Simulation summary

[HSE06 on r2SCAN geometries] melt-quenched amorphous InGaZnO4 (quench rate 3 K/ps), O atom (bonded to 1 In and 2 Ga at 1.83 to 2.14 Å), sample 4, generated by quenching, no defect introduced (remark: such values missed their lab check; a learned potential made the glass): quadrupole coupling C_Q of ¹⁷O = 6.39 MHz